First-principles data

* Aurivillius-phase SrBi2Ta2O9 (space group Cmc21), B on Ta's site: HSE (remark: this charge state isn't settled) distance from the B atom to its nearest neighbour, O (charge +4) 1.38 Å, displacement of the B atom from the lattice site (charge +4) 1.08 Å, distance from the B atom to its nearest neighbour, O (charge +3) 1.37 Å, displacement of the B atom from the lattice site (charge +3) 1.23 Å, distance from the B atom to its nearest neighbour, O (charge +2) 1.38 Å, displacement of the B atom from the lattice site (charge +2) 1.16 Å